1. HfMoSi4 (space group P4/mmm), (110) surface, 4.5 Å film: HSE06 hybrid DFT theoretical bandgap 0.0 eV
2. TeAsCl (space group P6_3mc, No. 186), two-dimensional crystal, 2L: mBEEF theoretical bandgap 0.4 eV
3. Ti3VCN3 (space group R3m, No. 160): PET-OMAD-S (machine-learned potential) B_0 277 GPa
4. ordered PdAl0.9375Ga0.0625 (space group Fm-3m, No. 225): r²SCAN+D3(BJ) electronic DOS in a window of about ±0.4 eV centered on the Fermi energy 0.319 states/eV per atom
5. Co2AgCu3 (space group P3m1), Ni substituting for Cu (next to 3 Ag and 9 Cu), 16.7% Ni: r2SCAN meta-GGA (remark: doubtful) spin polarization P close to the Fermi level -43.86 %, net spin magnetisation per cell 7.596 μ_B
6. copper antimonide (Cu11Sb3) (space group Pm, No. 6), neutral vacant antimony site (site 2 of 3), 28-atom host supercell, Cu-rich regime: r²SCAN+SOC (remark: doubtful: it includes the strain energy of another functional's geometry) defect formation enthalpy ΔH_f 1.8 eV
7. Mn2AlSi (space group P4/mmm): DFT (PBEsol) electronic DOS in a window of about ±0.4 eV centered on the Fermi energy 0.912 states/eV per atom, spin polarization P close to the Fermi level -56.57 %, largest atomic spin magnetic moment 1.243 μ_B
8. 4H-SnS2 (space group P63mc), Te substituting for S (site 2 of 2), 1 in 16: HSE06+D3(BJ) energy of substitution 1.1 eV
9. calcium cobalt antimonide (CaCo2Sb2) (space group I4/mmm, No. 139), (100) slab, thickness t = 8.5 Å: optPBE-vdW (remark: doubtful: it includes the strain energy of another functional's geometry) E_surf 0.9 J m-2
10. VCrPd6 intermetallic (space group P4/mmm, No. 123), cadmium on the palladium site (next to 4 Cr and 8 Pd), 1 in every 24 substituted: HSE06 hybrid DFT electronic DOS in a window of about ±0.4 eV centered on the Fermi energy 0.456 states/eV per atom, spin polarization P close to the Fermi level 35.10 %, net spin magnetisation per cell 20.04 μ_B, largest atomic spin magnetic moment 3.608 μ_B
11. scandium zirconium sulfide (ScZrS) (space group P4/nmm, No. 129), (100) slab, thickness t = 7.2 Å: DFT (PBEsol) vacuum work function 3.4 eV
12. La2Sc2O4SeS (space group Amm2, No. 38): r2SCAN meta-GGA theoretical bandgap 2.8 eV